As1 In1 S4 (I-4) was studied in PBEsol, where its heat of formation equals -0.20 eV/atom.
Within PET-OMat-S (machine-learned potential), Ca1 S2 Se3 Sn4 (Cm) (remark: without LO-TO splitting) is found to have a highest Γ-point phonon frequency of 195 cm^-1.
Br1 Cd2 Cl1 F4 Rb2 (I4mm) was studied in HSE06, where its calculated band-gap energy equals 4.52 eV.
Within r²SCAN, Co1 Ga1 Ru1 Ti1 (F-43m) (at 8 gigapascals) (remark: without LO-TO splitting) is found to have a highest Γ-point phonon frequency of 282 cm^-1.